Computed values

Formula & Symmetry & System & Method & Remark & Result \\
\hline
SiC: 4H-SiC with 1 B, 2 C and 1 N added, and 1 Si removed, in charge state +1, structure e28de1 & - & - & PBEsol & - & energy from the start -2.35 eV \\
orthorhombic Cs2ZnO2 & Ibam & - & r²SCAN & without LO-TO splitting & highest zone-center phonon 469 cm⁻¹ \\
Be$_2$Rh$_3$ & P4/mmm, tetragonal & spin-restricted & r²SCAN & - & density 9.69 g/cm³; cohesive energy 5.27 eV/atom; states at Fermi level 0.596 per eV per atom \\
Zr7Pd13 & C2/m & - & BEEF-vdW & - & volume 18 Å³ per atom \\
Na2PdCl6 & P-31m & - & HSE & - & calculated band gap 2.9 eV \\
Ni$_4$NdSr$_3$ & R$\bar{3}$m, rhombohedral & - & a learned potential, on slabs that it relaxed and DFT didn't & - & mean surface energy of the equilibrium shape, from slabs that a learned potential relaxed and DFT didn't 0.69 J/m²; share of the equilibrium shape on its main form of face, from slabs that a learned potential relaxed and DFT didn't 42 %; flatness of the equilibrium shape, from slabs that a learned potential relaxed and DFT didn't 1.89; elongation of the equilibrium shape, from slabs that a learned potential relaxed and DFT didn't 1; sphericity of the equilibrium shape, from slabs that a learned potential relaxed and DFT didn't 0.88 \\
Pt$_2$Ir$_2$OsNi$_3$ & P4/mmm, tetragonal & (104) facet & PET-MAD, on structures that it relaxed and DFT didn't & on (104), nearest to Ni & barrier to splitting gaseous N2 by a learned potential, which relaxed the structures 1.57 eV; barrier to splitting adsorbed N2 by a learned potential, which relaxed the structures 2.09 eV; transition-state energy for splitting N2 by a learned potential, which relaxed the structures 1.57 eV \\
Li4Sc5Po6Te4 & P-3m1 & - & r²SCAN+rVV10 & - & formation energy -1.2 eV per atom \\